Computed values

low-density amorphous structure of InGaZnO₄ at 5.53 grams per cubic centimetre, O atom (neighbours Ga at 1.82 Å (which has 4 O), Zn at 2.04 Å (5 O), In at 2.20 Å (5 O), Zn at 2.23 Å (3 O); 2.74 Å from the defect) at interstitial H (charge -1; as H on metal; nearest metals Zn at 1.6 Å, Zn at 2.0 Å, Zn at 2.6 Å, Ga at 3.1 Å and Ga at 3.2 Å) by HSE06 ΔSCF on r2SCAN geometries (remark: not checked against measurements; a learned potential made the glass; usually not the lowest form at this charge; without the cell's charged background, about 0.2 eV higher per unit of positive charge) → oxygen 1s core-level binding energy minus its mean value in the film without defects -0.56 eV